A (010) film of InAuZrTe3 (about 8 Å thick (on the ordered crystal's own axes), with Tl for the outermost In) was studied in HSE12s, where its computed energy band gap equals 0.0 eV.

ReSTe (P-1, no. 2) was studied in HSEsol, where its computed energy band gap equals 1.3 eV.